Simulation summary

Formula & Symmetry & Case & Theory & Distance from the Ba atom to its nearest neighbour, N (charge +2) [Å] & Displacement of the Ba atom from the lattice site (charge +2) [Å] & Distance from the Ba atom to its nearest neighbour, N (charge 0) [Å] & Displacement of the Ba atom from the lattice site (charge 0) [Å] & Distance from the Ba atom to its nearest neighbour, N (charge -1) [Å] & Displacement of the Ba atom from the lattice site (charge -1) [Å] \\
\hline
ordered In0.125Al0.875N & Cm, monoclinic & Ba substitutional on Al, an ordered alloy, on the 2a site with 4 N neighbours at a mean 1.91 Å & DD-RSH-CAM & 2.40 & 0.10 & 2.42 & 0.15 & 2.41 & 0.11 \\